Calculated properties

formula	space group	theory	ΔH_f [eV per atom]
Na4LiCo3O8	C2/m, #12	r2SCAN+U	-1.49
V3WO4(PO4)4	P2, #3	r2SCAN+U+rVV10	-2.37